(101) cadmium diiodide surface (I-42d, No. 122)
functional: r²SCAN+rVV10
surface energy per unit area: 0.26 J/m2

BeGeN2 (Pca2_1, No. 29)
functional: DD-RSH-CAM with spin-orbit coupling
offset of the lowest direct gap above the band gap calculated with DD-RSH-CAM: 0.00 eV